Simulation summary

| compound | space group | system | theory | remark | result | lab value |
|---|---|---|---|---|---|---|
| TaCo2Al | No. 225 | -2.25% biaxial strain in the (001) plane | optB88-vdW | - | net magnetic moment μ 0.4 μ_B/atom | unstrained TaCo2Al (L2_1, Fm-3m): saturation moment per atom = 0.375 μB |
| TeO3 | R-3c | at 8 GPa | r2SCAN | without LO-TO splitting | top zone-centre optical mode 890 cm⁻¹ | - |